Crystal & Space group & System & Theory & Remark & E$_{f}$ [eV] \\
\hline
Pt2Al3 & P-3m1 & neutral Pt-on-Al antisite (11-fold site), 45-atom cell, Pt-rich & SCAN & doubtful: it includes the strain energy of another functional's geometry & -0.20 \\
SnPbSe$_{2}$ & - & neutral lead-on-tin antisite (Pb$_{\mathrm{Sn}}$) in a sheet, 36-atom cell, chemical potentials of the pure elements & HSE06 & doubtful: it includes the strain energy of another functional's geometry & -0.19 \\
tetragonal GaRu$_{2}$P & P4/mmm & neutral missing ruthenium atom (v$_{\mathrm{Ru}}$), 32-atom cell, chemical potentials of the pure elements & PET-OMAD-S (machine-learned potential) & - & 1.29 \\
HfZr12Zn3 & P4/mmm & neutral Zr-on-Zn antisite (site 1 of 2), 32-atom cell, from the pure elements & MACE-MPA-0 (machine-learned potential) & - & 1.11 \\
rhombohedral Tl$_{2}$Pd$_{3}$Se$_{2}$ & R$\bar{3}$m & neutral missing thallium atom (v$_{\mathrm{Tl}}$) (8-fold site), 28-atom cell, chemical potentials of the pure elements & OFR2 & doubtful: it includes the strain energy of another functional's geometry & 1.61 \\
rhombohedral CuRu$_{3}$Y$_{2}$ & R$\bar{3}$m & neutral copper-on-ruthenium antisite (Cu$_{\mathrm{Ru}}$), 24-atom cell, chemical potentials of the pure elements & r2SCAN-L & doubtful: it includes the strain energy of another functional's geometry & -0.04 \\
triclinic H$_{4}$MnPO$_{5}$F & P$\bar{1}$ & neutral missing hydrogen atom (v$_{\mathrm{H}}$) (site 3 of 4), 24-atom cell, chemical potentials of the pure elements & r2SCAN+rVV10 & - & 1.45 \\
rhombohedral PbIn$_{2}$CaBr$_{6}$ & R3 & neutral missing indium atom (v$_{\mathrm{In}}$) (site 2 of 2), 30-atom cell, chemical potentials of the pure elements & r2SCAN & - & 1.26 \\
tetragonal In$_{2}$ZnMg$_{3}$ & P4/mmm & neutral magnesium-on-indium antisite (Mg$_{\mathrm{In}}$), 24-atom cell, chemical potentials of the pure elements & BLYP & doubtful: it includes the strain energy of another functional's geometry & -0.17 \\
rhombohedral InRh$_{4}$Hf$_{3}$ & R$\bar{3}$m & neutral missing hafnium atom (v$_{\mathrm{Hf}}$) (8-fold site), 32-atom cell, chemical potentials of the pure elements & r2SCAN & - & 2.74 \\
hexagonal SnInAu & P6$_{3}$mc & neutral missing tin atom (v$_{\mathrm{Sn}}$), 24-atom cell, chemical potentials of the pure elements & r2SCAN+SOC & doubtful: it includes the strain energy of another functional's geometry & 0.78 \\
WMoS2Se2 & P-6m2 & neutral Mo-on-W antisite (next to 6 S), 36-atom cell, from the pure elements & rVV10 & - & -0.25 \\
Mg4Zr5 & I4/mmm & neutral Zr vacancy (next to 6 Mg and 6 Zr), 27-atom cell, Zr-rich & PBEsol & - & 1.75 \\
trigonal potassium indium tungstate & P$\bar{3}$m1 & neutral helium interstitial defect (He$_{\mathrm{i}}$), 36-atom cell, chemical potentials of the pure elements & PBEsol & - & 0.08 \\
cubic Pd$_{6}$LuNaO$_{8}$ & Pm$\bar{3}$ & neutral native palladium interstitial (Pd$_{\mathrm{i}}$), 32-atom cell, chemical potentials of the pure elements & MACE-MPA-0 (machine-learned potential) & - & 3.88 \\
rhombohedral Zr$_{2}$MgN & R3m & neutral oxygen interstitial defect (O$_{\mathrm{i}}$), 28-atom cell, chemical potentials of the pure elements & r2SCAN+rVV10 & - & -4.97 \\